formula & method & remark & E_m(Ni_i) along [001], interstitial or interstitialcy [eV] \\
\hline
Ni grain-boundary diffusion in fcc Rh along the Σ5 (310)[001] symmetric tilt boundary & GGA-PBEsol & the same calculation in r2SCAN missed its lab check & 1.10 \\